First-principles data

compound & space group & case & experiment & functional & calculated band gap [eV] \\
\hline
trigonal Sr$_{2}$Ag$_{6}$In & P-3m1 & (11-20) facet, 12.3 Å thick & - & DFT (PBEsol) & 0.00 \\
Y$_{4}$ScSb$_{5}$ & - & (100) film, ~14 Å slab cut parallel to {310} of the cubic parent structure, with Lu occupying the outermost Y sites & - & hybrid DFT (HSE06) & 0.00 \\
monoclinic LaYFe$_{2}$CGe$_{2}$ & Cm & (010) facet, 4.0 Å thick & - & DFT (r2SCAN) & 0.00 \\
trigonal Hf$_{3}$ZrC$_{2}$Sn$_{2}$ & P3m1 & (11-20) facet, 8.3 Å thick & - & DFT (PBEsol) & 0.00 \\
tetragonal actinium oxychloride & P4/nmm & - & - & hybrid DFT (HSE06) & 5.87 \\
tetragonal Sc$_{4}$RuZn & P4/mmm & (101) facet, 12.4 Å thick & - & optB88-vdW & 0.00 \\
tetragonal RuPt & P4/nmm & - & - & HSEsol & 0.00 \\
cubic CaYIr & F-43m & (110) facet, 11.9 Å thick & - & optB86b-vdW & 0.00 \\
IrNi3 & P4/mmm & (110) surface, 9.2 Å film & - & hybrid DFT (HSE06) & 0.00 \\
V$_{6}$Ga$_{2}$C & - & (101) film, about 9 Å thick, orientation given in the ordered crystal's axes, with tungsten in place of the outermost vanadium & - & GAM & 0.00 \\
tetragonal Ti$_{5}$AlSb$_{2}$ & I4/mcm & (101) facet, 6.9 Å thick & - & BEEF-vdW & 0.00 \\
LaRhSi & P213 & (001) surface, 9.5 Å film & bulk LaRhSi (cubic, P213): band gap = 0 eV (a metal, no gap) & DFT (PBEsol) & 0.00 \\
tetragonal Ta$_{2}$WO$_{6}$ & P4$_{2}$/mnm & (001) facet, 12.7 Å thick & - & DFT (r2SCAN) & 0.00 \\
Sc4Ir3 & R-3m & (0001) surface, 7.3 Å film & - & DFT (r2SCAN) & 0.00 \\
MgScNi & P-62m & - & - & DFT (LDA) & 0.00 \\
HfZrO & P2/m & - & - & hybrid DFT (HSE06) & 0.00 \\